According to r2SCAN ΔSCF on HSE06 geometries, a Zn atom (bonded to 2 O at 1.93 to 1.96 Å, 1 Zn at 2.57 Å and 1 Al at 2.64 Å; 1.7 Å from the defect's centre; 0.7 Å into the amorphous In3GaZn2O8 from the interface) at an O vacancy (charge 0; 0.4 Å into the amorphous Al2O3 from the interface) in a stack of non-crystalline Al2O3 layer over a non-crystalline In3GaZn2O8 underlayer (remark: atoms' shifts narrowly missed their lab check; one small model of the interface) has a ΔEB(Zn 2p) referenced to the average line position inside the a-In3GaZn2O8 layer without the defect of 0.80 eV.

According to LAK on r2SCAN geometries, Zn2SnO4 (P4122) doped with Ga on 3.12% of the Zn sites (7.7×10²⁰ cm⁻³) (periodic array of neutral dopants, site beside 6 O, at the undoped r2SCAN lattice, site symmetry 2, no spin-orbit coupling) (remark: the same calculation in HSE06 missed its lab check; another form is close in energy, and other methods may prefer it) has an EF − EV of 3.166 eV, an increase in the optical gap ΔEg,opt of 0.895 eV, an optical effective mass of electrons m*_opt of 0.399 m_0 and an ωp (unscreened) of 1.63 eV.

At the r²SCAN level, a carbon vacancy near the interface of SiO2 with the two polar faces of 4H-SiC in model 3 (0.7 Å into the 4H-SiC from interface 2, the C face, (000-1), of 4H-SiC against SiO2, at a site bonded to 4 Si) (remark: one site in one model; a metastable level in HSE06; the defect moves or rebonds away from this site; not converged with the cell's size; the same calculation in HSE06 missed its lab check) shows a thermodynamic charge-state transition energy (+2/+1) measured from the valence band top of 4H-SiC of 2.36 eV.

At the rev-vdW-DF2//r2SCAN+rVV10 level, MeOH adsorbed on Ge(100)-(2×1), with one SH and one H on each dimer, and every SH on the same side of the row (coverage 0.78 per nm², intact) (remark: not checked against measurements) shows an energy of adsorption, negative when adsorption is favorable of -0.49 eV.

At the r²SCAN level, brittle cleavage parallel to the (100) crystallographic plane of tetragonal Al2 Cu1 (I4/mcm, tetragonal) (C16 structure, a cut that shares one atomic plane's atoms between the two sides, with Al outermost on both sides) (remark: not checked against measurements; this cut was chosen for its relaxed work, and a flat one may break fewer bonds) shows an unrelaxed cleavage energy (total for both faces) of 3.31 J m⁻², a σ_max of the rigid traction–separation curve of 19.3 GPa, a crack opening at the maximum of the traction–separation curve of 0.65 Å and a rigid W_sep per broken bond of 0.40 eV.

At the r²SCAN level, m-HfO2 (space group P21/c) with substitutional Y at 12.5% and Ti at 6.25% of cation sites plus charge-compensating vacancies at 3.12% of O sites (stress-free, one quasi-random Hf26Y4Ti2O62 cell) (remark: not checked against measurements; the polar phase is strongly distorted) shows a relative energy (polar Pca2_1 phase = 0) of -38.9 meV per formula unit.

According to TASK, Zn_Hf near the a-HfO2/a-InGaZn4O7 interface (1.0 Å into the amorphous HfO2 from interface 2, at a site bonded to 7 O) (remark: one site in one model; a metastable level in HSE06; involves a charge at which the stack's own anions bond to each other; the same calculation in HSE06 missed its lab check) has a (0/-1) charge transition level above the VBM of amorphous InGaZn4O7 of 0.97 eV.

At the G0W0@ωB97X-D3(BJ)//ωB97X-D3(BJ) level, gaseous RuHCl2 (name: dichlorohydridoruthenium) (remark: not checked against measurements) shows a binding energy of occupied level 7, counted from the highest, with levels of like energy grouped of 12.3 eV, a binding energy of occupied level 8, counted from the highest, with levels of like energy grouped of 12.5 eV, a binding energy of occupied level 9, counted from the highest, with levels of like energy grouped of 13.2 eV, a binding energy of occupied level 10, counted from the highest, with levels of like energy grouped of 14.0 eV, a binding energy of occupied level 11, counted from the highest, with levels of like energy grouped of 14.3 eV and a binding energy of occupied level 12, counted from the highest, with levels of like energy grouped of 15.0 eV.

According to r²SCAN, an O vacancy with added 2 H near the interface of amorphous HfO2 on amorphous InGa3Zn2O8 (0.7 Å into the amorphous InGa3Zn2O8 from interface 1) (remark: one site in one model; a nearby site is lower; a lower state of another sort isn't counted; a lower structure may be missing; the passivant doesn't stay bonded at the defect; includes a wider rearrangement of the stack; not checked against measurements) has a passivation reaction energy at the midgap Fermi level of amorphous InGa3Zn2O8, chemical potential set by H2 molecules (negative if exothermic) of -2.55 eV.

According to HSE06 on r2SCAN geometries, a Ga atom (bonded to 4 O; 3.39 Å from the defect) at interstitial H (charge -1; as H on metal; nearest metals Zn at 1.7 Å, In at 2.0 Å, In at 2.8 Å, Zn at 3.1 Å and Ga at 3.4 Å) in amorphous In-Ga-Zn-O (In:Ga:Zn = 1:1:2) (remark: such values missed their lab check; a learned potential made the glass; usually not the lowest form at this charge; the sign means little, as η is near 1) has a C_Q(⁷¹Ga) of 10.9 MHz.

According to r2SCAN+rVV10 + transition-state theory with a kT/h prefactor, an As dangling bond (backed by one Al, one Ga and one In) near the interface of Al2O3 on As-terminated In0.5Ga0.5As(001) (1.1 Å into the In0.5Ga0.5As from interface 1, the upper As-terminated (001) face of In0.5Ga0.5As against Al2O3, total charge 0, reaction: As-H + H′2 → As-H′ + HH′) (remark: one path at one site in one model; an end point may not be fully relaxed; more than one step, with one saddle converged; the path dips below its end; not checked against measurements) has a common logarithm of the zero-point-corrected back-reaction rate in s⁻¹ at 125 °C of 5.5 and a common logarithm of the zero-point-corrected back-reaction rate in s⁻¹ at 400 °C of 8.8.

According to harmonic transition-state theory on r2SCAN+rVV10//rev-vdW-DF2, the decomposition of *HCOOH to *HCO and *OH on C2H5-modified Ru(10-15) (C2H5 coverage 5.9 nm⁻²) (1.35 nm² cell) (remark: the same calculation in rev-vdW-DF2 missed its lab check on clean surfaces' barriers; the layer has a lower arrangement that the search missed; the barrier may be too high, as the path starts above the reactants' lowest state; the layer rearranges into a higher form than its reference, and a lower one may exist; the search may have missed a lower arrangement of the layer; any barrier to entering the layer is left out) has a log10 of the reactive sticking probability at 300 °C, assuming no blocking by the layer of -5.0.

According to r2SCAN with a full core hole, an O atom (neighbours Ga at 1.92 Å (which has 4 O), Zn at 1.95 Å (4 O), Ga at 2.00 Å (5 O), Ga at 2.01 Å (4 O); 2.87 Å from the defect) at an O vacancy (charge 0; the missing O was bonded to 2 Ga; nearest metals Ga at 1.7 Å, Ga at 1.7 Å, Zn at 2.7 Å, Ga at 2.9 Å and Zn at 3.1 Å) in amorphous In-Ga-Zn-O (In:Ga:Zn = 1:4:1) (remark: such values missed their lab check; a learned potential made the glass) has an O K-edge XAS onset shift vs. the same atom in the defect-free structure of -0.18 eV and an O K-edge XAS spectral centroid relative to that of the same atom in the absence of the defect of 0.10 eV.

At the r2SCAN-D4//ωB97X-D3(BJ) level, the gas-phase dissociative ionization e⁻ + Cr(CO)5(NCMe) → Cr(CO)5⁺ + MeCN + 2 e⁻ (NCMe: acetonitrile) (remark: not checked against measurements; the double hybrid and the other functionals disagree; a ground state's spin is unsure) shows a thermochemical threshold Eth(0 K) of 9.76 eV.

According to HISS, missing O atom with 2 F atoms added, near the boundary of monoclinic HfO2(001) on amorphous SiO2 (2.5 Å into the monoclinic HfO2 from interface 1) (remark: one site in one model; the same calculation in HSE06 missed its lab check) has a defect level (+1/0) measured from the valence band edge of monoclinic HfO2 of 1.67 eV.

According to r2SCAN+rVV10, the reaction Ga(C2H5)3(g) → Ga(C2H5)2* + C2H5* (dissociative adsorption; Ga(C2H5)2 goes to the N atom and C2H5 to the In atom) at two top atoms that face each other across a trough (bare In and bare N) on clean InN(10-10) (1.61 nm² cell) has a transition-state interatomic distance of the Ga–N bond made in the reaction of 2.02 Å, a transition-state interatomic distance of the C–In bond made in the reaction of 2.41 Å, a TS bond length of the Ga–C bond that is cleaved of 2.18 Å and a lower bound on the size of the imaginary frequency along the reaction coordinate at the TS of 359 cm-1.

According to BEEF-vdW on rev-vdW-DF2 geometries, an ordered monolayer of the carboxylic acid C7H6O2 (R-COOH → RCOO* + H*, R = phenyl, H* on a surface anion) on unpassivated (0001) face of hexagonal La2O3 (2.99 molecules per nm², 2 per cell) (remark: this kind of calculation missed its lab check; such changes were mostly too negative; includes a rearrangement of the surface) has a coating-induced work function change Δφ from the vacuum level shift under flat-band conditions of -0.89 eV.

At the LAK with a full core hole on r2SCAN geometries level, an O atom (neighbours Ga at 1.89 Å (which has 4 O), Ga at 1.93 Å (4 O), In at 2.17 Å (5 O), In at 2.56 Å (5 O); 1.69 Å from the defect) at an O vacancy (charge +2; the missing O was bonded to 3 In and 1 Ga; nearest metals In at 2.1 Å, Ga at 2.1 Å, In at 2.4 Å, In at 2.7 Å and Ga at 3.1 Å) in amorphous In-Ga oxide (In:Ga = 2:1) (1 eV broadening, energy scale calibrated to ZnO's measured peak) (remark: such values missed their lab check; a learned potential made the glass) shows an O K-edge absorption threshold (taken at a cross-section of 0.25 Mb) of 532.51 eV, a spectral centroid Ec of the oxygen K-edge absorption in the range 528 to 548 eV of 538.54 eV, an O K-edge XAS peak position (1st of 3 peaks) of 534.5 eV, an energy position of oxygen K-edge XANES peak 2 of 3 of 536.7 eV and an oxygen K-edge NEXAFS peak position (3rd peak out of 3) of 546.1 eV.

At the HSE level, V_{O}-La_{Hf} in Hf1 O4 Zr1 (Pc, monoclinic) (polar orthorhombic phase, Hf and Zr in alternate (001) planes, charge 0, spin 1/2, on the O site with 2 Hf and 1 Zr at a mean 2.11 Å, about C1 symmetry, nucleus: Zr with 7 O at 2.04 to 2.27 Å, 3.53 Å from the atom with the most spin) shows a CQ(⁹¹Zr) of 21.5 MHz, an EFG asymmetry (Vxx − Vyy)/Vzz of 0.51, an atomic spin population (Voronoi partitioning) of 0.007 electrons, a PAW-sphere s spin population of the atom of 0.002 electrons and an atomic d spin population ρd (PAW sphere) of 0.004 electrons.

At the PW6B95-D3(BJ) on a saddle from the learned potential OrbMol-v2 level, the gas-phase insertion Pt(CH3)3Cp + SiCl2 → Pt(SiCl2CH3)(CH3)2Cp (remark: not checked against measurements; DFT didn't confirm this saddle) shows a singlet transition-state energy without ZPE relative to the free reactants of 74.5 kJ/mol.

At the r2SCAN-D4//ωB97X-D3(BJ) level, the gas-phase dissociative ionization e⁻ + Hf(SiH3)(NMe2)3 → Hf(NMe2)3 + SiH3⁺ + 2 e⁻ (remark: not checked against measurements) shows a thermochemical threshold Eth(0 K) of 11.28 eV.

At the HSE level, a dangling bond on an In atom bonded to two P and one O, close to the interface of In-terminated InP(001) with HfO2 (1.0 Å into the InP from interface 2, the lower cation-terminated (001) face of InP against HfO2, Fermi level at the VBM of InP, against H2 molecules) (remark: one site in one model; not checked against measurements) shows a defect formation energy from the H-passivated site, charge state +1 of -1.75 eV.

At the PBEsol on HSE06 geometries level, N_{O}-C_{O} in ferroelectric orthorhombic HfO2 (charge 0, spin 1/2, on the O site with 4 Hf at a mean 2.18 Å and the O site with 4 Hf at a mean 2.18 Å, about C1 symmetry, nucleus: Hf with 6 O at 2.07 to 2.22 Å and 1 C at 2.37 Å, 2.37 Å from the atom with the most spin) (remark: the electron may be partly the host's own; the isotropic part lacks core polarization) shows an isotropic component of the ¹⁷⁷Hf hyperfine tensor of 66.6 MHz and a dipolar ¹⁷⁷Hf hyperfine coupling constant T (A∥ = a_iso + 2T) of 5.68 MHz.

According to PBEsol on HSE06 geometries, F_{i}-Cd_{Ga} in Ga1 N1 (charge -1, spin 1/2, about C1 symmetry, nucleus: F with 3 Ga at 1.99 to 2.17 Å, 1 N at 2.24 Å and 1 Cd at 2.37 Å, part of the defect, 2.24 Å from the atom with the most spin) has an atomic spin population (Voronoi partitioning) of 0.050 electrons.